compound & space group & theory & formation energy [eV per atom] \\
\hline
TiSiC$_2$ & P3m1, trigonal & PBEsol & -0.11 \\
HfPt5 & Cmmm & r²SCAN & -0.79 \\